First-principles data

| Crystal | System | Theory | Remark | Shortest O-Mg bond distance [angstrom] | max. O-Mg bond distance [angstrom] | Distance from surface O to the bonded Si atom of the adsorbate [angstrom] |
|---|---|---|---|---|---|---|
| bare MgO(100) | surface O atom (bonded to 5 Mg, and to Si of the adsorbate; 0.1 Å above the adsorbate-free surface's top heavy atom) beside reacted trisilylamine (rearranged), coverage 0.71 per nm² | r2SCAN+rVV10 | other products may be lower | 2.13 | 2.22 | 1.93 |